| formula | symmetry | system | method | remark | result |
|---|---|---|---|---|---|
| reaction Ru(cymene)(tmm)* → Ru(cymene)* + tmm* on Ru(0001) precovered with 7.5 NH per nm² | - | 1.59 nm² cell, cymene: p-cymene, tmm: trimethylenemethane | RPBE//rev-vdW-DF2 | the layer has a lower arrangement that the search missed; the layer rearranges into a lower form than its reference; only an estimate, as no saddle converged; the reactant is unbound in this method, so this means little | activation barrier from the adsorbed reactant 3.73 eV |
| AlN | - | Mg interstitial (Mg_i), defect charge q = 0, n_def = 1 × 10^20 cm^-3, orientation-averaged | HSE06 (partly with r2SCAN force constants) + T-matrix and Boltzmann transport | the same calculation in r2SCAN missed its lab check | lattice thermal conductivity at 200 K 185 W/(m K); lattice thermal conductivity at 400 K 96.0 W/(m K); lattice thermal conductivity at 600 K 69.8 W/(m K) |
| bare, unpassivated (001) surface of the monoclinic polymorph of HfO2 | - | reacted SiHMe3 (split into C3H9Si (on Hf and O) and H (on Hf)), coverage = 0.95/nm2 | r2SCAN on r2SCAN+rVV10 geometries | the surface is metastable, as it has a lower form; other products may be lower | shift of the vacuum level by the adsorbate (relative to the adsorbate-free surface) -0.60 eV |
| GaP (F-43m) with a substitutional selenium concentration of 1.5×10²¹ cm⁻³ (6.25% of the phosphorus sublattice) | - | periodic neutral impurities, r2SCAN lattice of the undoped host, spin-orbit coupling neglected | r2SCAN | not checked against measurements | band velocity relative to the undoped band's (corrected for the array's band folding, at the Fermi surface) 1; spectral weight kept by the unfolded band (at the Fermi surface) 91 %; share of the band on Se (at the Fermi surface) 4.1 %; share of the band on the replaced atom before doping (at the Fermi surface) 2.5 % |
| In-Zn-O in the amorphous phase (In:Zn at. ratio 1:2) | - | Zn atom (bonded to 5 O at 2.04 to 2.35 Å), pristine, quenched model 5 | r2SCAN | such values missed their lab check; a learned potential made the glass | quadrupole coupling C_Q of ⁶⁷Zn -16.2 MHz; field-gradient asymmetry η 0.85 |
| a-In–Ga–Zn–O with cation ratio In:Ga:Zn = 3:2:1 | - | O atom (bonded to 2 In and 2 Zn; to 3 In and 2 Zn without the defect; 2.28 Å from the defect) at an O vacancy (charge +2; the missing O was bonded to 1 In, 1 Ga and 1 Zn; nearest metals Ga at 2.1 Å, Zn at 2.1 Å, In at 2.2 Å, Ga at 3.1 Å and Ga at 3.3 Å) | r2SCAN | such values missed their lab check; a learned potential made the glass | quadrupole coupling C_Q of ¹⁷O 1.92 MHz; field-gradient asymmetry η 0.84 |
| H–Si(100)(2×1) with one Si–H bond per dimer atom | - | band of the bend of SiH bonded to three Si (the higher in wavenumber of 2 such; one mode per cell) at the reacting site after the step Si-H* + Ir(acac)3 → Si-Ir(acac)2* + Hacac, supercell cross-section 1.2 nm² | PBEsol | the product may have lower forms | harmonic wavenumber 639 cm-1 |
| the product complex of the gas-phase ligand exchange IrH3F3 + AlH3 → IrH4F2 + AlH2F | - | quartet | ωB97X-D3(BJ) | a species has a lower, rearranged form; a species is a high-lying quartet, not what would really form | entropy at 298 K and 1 bar relative to the separated reactants -118.9 J/(mol K) |
| a-InGaZnO4 terminated by OH at an areal density of 6.9 nm⁻² | - | band of the Ga-O stretch of O bonded to Ga and W (mixed with the W-O stretch of O bonded to Ga and W; one mode per cell) at the reacting site after the step O-H* + O-WF5* → (O)2WF4* + HF (earlier: WF6 binds at O-H and loses F as HF), supercell cross-section 1.2 nm² | PBEsol | not checked against measurements; one small patch, and a learned potential made the glass; the product may have lower forms; rough, from few k-points | infrared intensity (per cell, summed over both in-plane directions) 75 km/mol |
| a-In–Ga–Zn–O with cation ratio In:Ga:Zn = 1:4:1 | - | O atom (bonded to 1 In and 2 Ga; to 1 In and 3 Ga without the defect; 3.07 Å from the defect) at an O vacancy holding one H (charge -1; as H on metal; the missing O was bonded to 1 In, 1 Ga and 1 Zn; nearest metals Ga at 1.7 Å, In at 2.0 Å, Zn at 2.2 Å, Ga at 3.2 Å and Ga at 3.7 Å) | LAK on r2SCAN geometries | such values missed their lab check; a learned potential made the glass; metals trap two of the electrons, and in HSE06 such forms are almost never as stable as charge +1 | quadrupole coupling C_Q of ¹⁷O 4.05 MHz |
| metathesis reaction SnCl2 + SiH(CH3)3 → SnHCl + SiCl(CH3)3 in the gas phase | - | - | PBE0-D3(BJ)//ωB97X-D3(BJ) | not checked against measurements | reaction enthalpy at 298 K 35.0 kJ/mol |
| periodic bulk crystal of CuI | F-43m | etch reaction CuI(s) + 2 pyridine(g) → CuI(py)2(g) (py = pyridine) | ωB97M-V//r2SCAN+rVV10 | only r2SCAN+rVV10 has a lab check's verdict | overall reaction energy per atom removed 0.25 eV |
| intermediate of the gas-phase ligand exchange Ta(N(CH3)2)5 + SiH2Cl2 → TaH(N(CH3)2)4 + SiHCl2N(CH3)2 | - | singlet state, after bond formation but before bond cleavage | ωB97X-D3(BJ) | - | Ta-N distance (bond that the reaction breaks) 2.39 Å; Ta-N Mayer bond order (bond that the reaction breaks) 0.34; Si-H distance (bond that the reaction breaks) 1.68 Å; Si-H Mayer bond order (bond that the reaction breaks) 0.47; Ta-H distance (bond that the reaction forms) 1.94 Å; Ta-H Mayer bond order (bond that the reaction forms) 0.42 |
| MFM capacitor at V = 0 (film: Pca21 Hf0.5Zr0.5O2 (001), both electrodes: TaC (111) with Ta termination) | - | 8 cation planes thick, ordered alloy, rock-salt TaC strained to fit the film, abrupt single-domain model, polarization counted from cubic fluorite, polarized from bottom to top, with one O moved from the film's outermost layer into the electrode at the bottom interface, one per 79 Å², neutral cell, planes counted from the interface that the polarization points away from | r2SCAN+rVV10 | not checked against measurements | density of states at the Fermi level in cation plane 7 0.0091 per eV per cation; density of states at the Fermi level in cation plane 8 0.21 per eV per cation |
| TaN | P-62m | V_Ta–B complex, minimum-energy Ta site, B bound to 2 N, vacancy formation energy included, B source α-rhombohedral B, removed Ta relative to the element | r2SCAN | not checked against measurements | solution energy (without zero-point energy) 4.24 eV |
| IrO2 | P4_2/mnm | interstitial Mn (Mn_i) diffusion | r2SCAN | not checked against measurements | migration barrier (along [001]) 0.19 eV; migration barrier (in all three dimensions) 1.96 eV; solution energy at the highest saddle (against bulk Mn) 1.04 eV |
| protolytic elimination of H2 from GeH2(OH)2 + H2O to form GeH(OH)3 in the gas phase | - | - | PBE0-D3(BJ)//ωB97X-D3(BJ) | - | reaction enthalpy at 298 K -34.3 kJ/mol |
| bare hexagonal La2O3(0001) | - | reaction LaCl3(PMe3)* + 3 H* (on O) → La vacancy holding 3 H + LaCl3(PMe3)(g) at a top La atom (originally bonded to 6 O), 1.20 nm² cell | r2SCAN+rVV10 | not checked against measurements; a state may be metastable | desorption energy of the etch product 4.66 eV |
| a regular Si-Si bond near the interface of SiO2 on Si0.75Ge0.25(001) strained to Si | - | 1.5 Å into the Si0.75Ge0.25 from interface 1, total charge 0, reaction: Si-Si + HF → Si-F + H-Si | r2SCAN + transition-state theory with a kT/h prefactor | one path at one site in one model; not checked against measurements | log10 of the zero-point-corrected reverse rate per second (at 125 °C) -8.8; log10 of the zero-point-corrected reverse rate per second (at 400 °C) 0.3 |
| θ-Al2O3 | - | defect pair of N at the O position and a H interstitial (N_O–H_i), charge -1, spin 1/2, on the O site with 3 Al at a mean 1.83 Å, about Cs symmetry, nucleus: Al with 4 O at 1.78 to 1.84 Å, 2.18 Å from the atom with the most spin, mean of 2 alike | PBEsol on HSE06 geometries | this charge is never the stable one | quadrupole coupling eQVzz/h of ²⁷Al 3.16 MHz; net spin on the atom (in its Voronoi cell) 0.111 electrons |
| 2H-WS2 | P63/mmc | interstitial H, net spin 0 μB at charge +1 and 1 μB at charge 0, in a metastable form at charge +1 | DD-r2SCAN | from an extrapolated curve; such values missed their lab check | relaxation energy (charge 0, from the geometry of charge +1) 0.67 eV |
| rutile SnO2 | P42/mnm | Co on Sn's site, net spin 3 μB at charge 0 and 4 μB at charge -1, in a metastable form at charge 0 | DD-r2SCAN | such values missed their lab check | vertical emission energy if radiative (electron capture at charge 0) 2.10 eV; vertical photoionization energy (electron release from charge -1) 3.70 eV; vertical emission energy if radiative (hole capture at charge -1) 0.29 eV; vertical photoionization energy (hole release from charge 0) 1.89 eV |
| GaN | - | defect pair of Cd at the Ga position and Fe at the Ga position (Cd_Ga–Fe_Ga), most stable geometry for each charge state | r2SCAN | not checked against measurements | relaxation volume (charge -1, Fermi level at the valence band top) 9.3 Å³; relaxation volume (charge -1, Fermi level at the conduction band bottom) 3.6 Å³; slope of the formation energy with tensile biaxial strain in the (001) plane (charge -1, Fermi level at the valence band top) -159 meV/%; slope of the formation energy with tensile strain under uniaxial stress along [100] (charge -1, Fermi level at the valence band top, minimum over orientations) -54 meV/%; slope of the formation energy with tensile strain under uniaxial stress along [100] (charge -1, Fermi level at the valence band top, maximum over orientations) -52 meV/% |
| pre-reaction complex of the gas-phase protolysis Sn(OH)2Cl2 + H2O → Sn(OH)3Cl + HCl | - | total electron spin 0 | PBE0-D3(BJ)//ωB97X-D3(BJ) | not checked against measurements | enthalpy at 298 K relative to the separated reactants -50.7 kJ/mol |